PBEsol on HSE06 geometries predicts that the Cu_Ge defect in tetragonal germania (charge 0, spin 3/2, about Cs symmetry, nucleus: Ge with 6 O at 1.82 to 1.97 Å, 2.95 Å from the atom with the most spin) (remark: not a gapped ground state in this method; the isotropic part lacks core polarization) has an isotropic ⁷³Ge hyperfine coupling a of 4.47 MHz and an axial ⁷³Ge hyperfine coupling b (A∥ = a + 2b) of -0.09 MHz.

harmonic transition-state theory on optB88-vdW//rev-vdW-DF2 predicts that cleavage of SiCl2* into SiCl* and Cl* on NiSi(111) with Ni/Si termination and 3.5 preadsorbed Cl per nm² (surface cell area 1.16 nm²) (remark: the same calculation in rev-vdW-DF2 missed its lab check on clean surfaces' barriers; the saddle has no imaginary mode on a rigid slab; the surface itself rearranges) has a log10 of the forward rate constant in s⁻¹ (200 °C) of 9.4, a log10 of the forward rate constant in s⁻¹ (300 °C) of 9.9, a log10 of the forward rate constant in s⁻¹ (400 °C) of 10.3 and a log10 of the backward rate constant in s⁻¹ (300 °C, per site at unit coverages) of 4.8.

RPBE ΔSCF on r2SCAN+rVV10 geometries gives a C atom (bonded to 2 H, O and C; one of 4 alike) of intact adsorbed Si(OEt)4 on clean C54-TiSi2(001) (θ = 0.64 nm⁻²) (remark: its lab check passed, but had no case like this; the thin slab distorts; the surface is metastable, as it has a lower form) a core-level C 1s binding energy (from the Fermi level, calibrated to one measured line) of 286.58 eV.

r²SCAN gives C on Si's site near the interface of nitrided SiO2 on the polar faces of 4H-SiC (1.1 Å into the 4H-SiC from interface 2, the C face, (000-1), of 4H-SiC against nitrided SiO2, at a site bonded to 2 C + 2 N) (remark: one site in one model; the same calculation in HSE06 missed its lab check) an effective correlation energy U (charge -2) of 1.47 eV.

r2SCAN+rVV10 gives Al-doped antipolar orthorhombic Pbca ZrO2 with 12.5% Al on the cation sites and 3.12% charge-compensating O vacancies on the O sites (εxx = εyy = +2% referred to the polar phase's (001) plane, this phase's own lowest-energy orientation, one SQS realization, Zr28Al4O62) a mean Bader charge of Al of 2.59 e, a mean Bader charge of Zr of 2.68 e and a mean Bader charge of O of -1.38 e.

PBEsol with a finer k-mesh on r2SCAN+rVV10 geometries predicts that (001)-oriented tetragonal P4mm PbTiO3 sandwiched between a SrO-terminated SrRuO3(001) bottom electrode and a SrO-terminated SrVO3(001) top electrode, electrodes shorted (17 cation planes thick, ending in TiO2, cubic perovskite SrRuO3 and cubic perovskite SrVO3 strained to fit the film, abrupt single-domain model, polarized away from the top interface) (remark: the same calculation in HSE06 missed its lab check; carriers spilled into the film in r2SCAN+rVV10, so barriers and fields reflect a pinned band edge, not the interface) has an electron barrier (interface that the polarization points away from) of 0.84 eV, an electron barrier (interface that the polarization points toward) of -0.21 eV, a hole barrier (interface that the polarization points away from) of 0.77 eV and a hole barrier (interface that the polarization points toward) of 1.82 eV.

B3LYP-D4/C-PCM gives the aqueous cleavage of the Si-O bond of Si(OSiH3)F2-OSiH3 (a cluster model of SiO2) by F⁻ (1 further explicit water, etchant at 1 mol/L, associative path) (remark: this method missed its lab check; with so few waters the barrier may be far off) a Gibbs energy rise at 25 °C (between the two points that set ωB97M-V's barrier) of 92.5 kJ/mol.

r2SCAN+rVV10 predicts that a free-standing (-111) slab of monoclinic (P21/c) Hf0.5Zr0.5O2 with 6 cation layers (Hf/Zr planar ordering, bare, 1 Sr_Hf and 1 V_O per 44 Å² cell, dopants in the central layers) (remark: not checked against measurements) has a mean change on doping in the bond vectors of cation layer 1 (counted from the surface, mean of both faces) of 0.07 Å, a mean change on doping in the bond vectors of cation layer 2 (counted from the surface, mean of both faces) of 0.10 Å and a mean change on doping in the bond vectors of cation layer 3 (counted from the surface, mean of both faces) of 0.34 Å.

r2SCAN molecular dynamics predicts that one impact of a neutral 25 eV F atom on F-Si(100)(2×1) with one Si-F bond on each dimer atom (0° incidence (along the normal), aimed 0.1 Å from the top Si atom, passing an F 1.5 Å above the top at 0.59 Å and an Si at the top at 0.10 Å, slab temperature 0 K, depths from the uppermost host atom, positive into the slab) (remark: one trajectory, not a mean) has a kinetic energy of the slab (at 0.6 fs) of 0.00 eV, a kinetic energy of the slab (at 4.5 fs) of 0.00 eV, a kinetic energy of the slab (at 8.5 fs) of 0.02 eV, a kinetic energy of the slab (at 12.8 fs) of 1.59 eV, a kinetic energy of the slab (at 16.9 fs) of 8.24 eV and a kinetic energy of the slab (at 18.7 fs) of 12.16 eV.

HSE06 predicts that the Ir_Ti defect in rutile titanium dioxide (#136) (charge 0, spin 1/2, about C2h symmetry, nucleus: O with 2 Ti at 1.95 to 1.97 Å and 1 Ir at 1.98 Å, 1.98 Å from the atom with the most spin, mean of 2 alike) has a principal ¹⁷O hyperfine value (smallest in size) of 5.10 MHz, a principal ¹⁷O hyperfine value (middle in size) of 6.63 MHz, a principal ¹⁷O hyperfine value (largest in size) of -26.5 MHz and a core-polarization part of the isotropic ¹⁷O hyperfine coupling of 8.07 MHz.

DD-RSH-CAM gives the C_F defect in fluorite calcium fluoride a zero phonon line (electron capture at charge +3) of 6.83 eV, a relaxation energy (electron capture at charge +3) of 5.28 eV, a mean phonon energy (electron capture at charge +3) of 9 meV, a lower bound on the Huang Rhys factor (electron capture at charge +3) of 603.0, a classical barrier to nonradiative capture (electron capture at charge +3) of 0.11 eV and an emission peak if radiative (electron capture at charge +3) of 1.54 eV.

r²SCAN gives a Si dangling bond (backed by three O) near the interface of SiO2 on Si0.75Ge0.25(110) strained to Si (4.3 Å into the amorphous SiO2 from interface 2, total charge 0, reaction: Si-Cl + H2O → Si-OH + HCl) (remark: one path at one site in one model; an end point may not be fully relaxed; not checked against measurements) a forward barrier of 1.01 eV, a reverse barrier of 0.53 eV and a reaction energy (final less initial state) of 0.47 eV.